Simulation summary

* PaAsS4 (C2): r2SCAN+rVV10 Vzz at the Pa nucleus 31.9 ×10²¹ V/m², electric field gradient asymmetry η at the protactinium nucleus 0.21, Vzz at the As nucleus 11.9 ×10²¹ V/m², electric field gradient asymmetry η at the arsenic nucleus 0.72, magnitude of the As quadrupole coupling constant 89.6 MHz, highest NQR transition frequency for As 48.5 MHz
* perovskite gadolinium manganite: r2SCAN+U mean net atomic charge of Gd from Bader analysis 2.17 e, mean net atomic charge of Mn from Bader analysis 1.80 e, mean net atomic charge of O from Bader analysis -1.32 e